DFT results

At the hybrid DFT (HSE06) level, a germanium atom occupying an yttrium lattice site complexed with a hafnium atom occupying an yttrium lattice site (Ge_Y–Hf_Y) in bixbyite yttria (charge -1, spin 1/2, on the Y site with 6 O at a mean 2.28 Å and the Y site with 6 O at a mean 2.28 Å, about C1 symmetry, nucleus: O with 1 Ge at 1.95 Å and 3 Y at 2.26 to 2.37 Å, 1.95 Å from the atom with the most spin) shows a ¹⁷O HFC principal value Aii (lowest in magnitude) of 1.48 MHz, an oxygen-17 hyperfine interaction tensor eigenvalue with the middle absolute value of 1.62 MHz, a largest-magnitude principal value of the ¹⁷O hyperfine tensor of -18.8 MHz and a core spin-polarisation contribution to A_iso(¹⁷O) of 4.84 MHz.
At the hybrid DFT (HSE06) level, a lanthanum atom occupying a zirconium lattice site complexed with a niobium atom occupying a zirconium lattice site (La_Zr–Nb_Zr) in m-zirconium dioxide (charge +1, spin 1/2, about C1 symmetry, nucleus: O with 2 Zr at 2.06 to 2.11 Å, 1 O at 2.10 Å and 1 La at 2.36 Å, 2.1 Å from the atom with the most spin) (remark: a lower, rearranged state exists) shows a ¹⁷O HFC principal value Aii (lowest in magnitude) of 17.5 MHz, an oxygen-17 hyperfine interaction tensor eigenvalue with the middle absolute value of 18.9 MHz, a largest-magnitude principal value of the ¹⁷O hyperfine tensor of -214 MHz and a core spin-polarisation contribution to A_iso(¹⁷O) of 66.8 MHz.